Simulation summary

DD-PBE0 predicts that O interstitial in an amorphous In-Zn mixed oxide (In:Zn = 1:5 by moles of metal) (at a site where it rests at charge 0 as a peroxide ion, with O bonded to Zn at 1.99 Å, Zn at 2.01 Å, Zn at 2.30 Å, and O bonded to Zn at 1.96 Å, Zn at 2.05 Å, Fermi level at the conduction band minimum, against ½O2) (remark: a learned potential made the glass; not checked against measurements, and a related check on crystals missed; one site in one model) has a ΔEf (charge 0) of 0.86 eV and a ΔEf (charge -2) of -0.50 eV.

optB88-vdW//rev-vdW-DF2 gives Al(CH3)2 on Ni(111) (remark: the same calculation in rev-vdW-DF2 missed its lab check; some starts fell apart, so it may be short-lived) a ΔEf (vs. Al(s), CH4(g), H2(g)) of -0.34 eV.